With GGA-PBEsol, we obtain for the (110) surface of Ti5RuFe4 [P4/mmm] (8.3 Å film) a work function of 4.58 eV. With GGA-PBEsol, we obtain for a nickel dopant on a zinc site (site 1 of 4) in ordered Mg₀.₁₂₅Zn₀.₈₇₅O [C2/m] (sublattice concentration 1/21) a cell spin magnetic moment of 2 μ_B and a max. atomic spin moment ms of 1.525 μ_B. Calculations on TaNb₂ [Cmmm] with GGA-PBEsol yield a near-Fermi-level density of states (DOS, window half-width ≈ 0.4 eV) of 1.355 states/eV per atom. Calculations on a (100) thin film of YRu₂GeSi (~8 Å thick, outermost Ru replaced by Fe) with HSE yield a net magnetic moment μ of 0.45 Bohr magnetons per atom. Calculations on Ca₂CrNbO₆ [P2₁/c] with HSE (remark: not the ground state) yield a volume per atom of 11.4 Å3/atom. With GGA-PBEsol, we obtain for a (112̄0) slab of B8 MgTe (d_slab = 10.5 Å) a CBM depth below vacuum of 4.20 eV. With r²SCAN+SOC, we obtain for a silver dopant on an indium site in Hf₆RuIn₂ [P6̄2m] (sublattice concentration 1/6) a near-Fermi-level density of states (DOS, window half-width ≈ 0.4 eV) of 0.991 states/eV per atom. Calculations on a (110) slab of Ni₂AuCu [P4mm] (d_slab = 5.7 Å) with PBEsol+DMFT yield a maximum long-time d-shell magnetic moment in the paramagnetic phase of 0.695 μ_B, a largest instantaneous d-electron local moment of 1.034 μ_B and a quasiparticle mass enhancement of 3.994.